Simulation summary

## alpha-Al2O3 (space group R-3c), Ge on Al's site next to N on O's site, charge +1, spin 1/2, about C1 symmetry, nucleus: Al with 5 O at 1.82 to 1.98 Å and 1 N at 2.05 Å, 2.05 Å from the atom with the most spin
HSE06 results
remark: the sign means little, as η is near 1
quadrupole coupling eQVzz/h of ²⁷Al: -3.74 MHz
field-gradient asymmetry η: 0.94

## wurtzite AlN (space group P63mc), Ge on Al's site next to S on N's site, charge +1, spin 1/2, about Cs symmetry, nucleus: Al with 4 N at 1.88 to 1.92 Å, 2.67 Å from the atom with the most spin, mean of 2 alike
r²SCAN on HSE06 geometries results
remark: this charge is never the stable one
quadrupole coupling eQVzz/h of ²⁷Al: -2.64 MHz
net spin on the atom (in its Voronoi cell): 0.042 electrons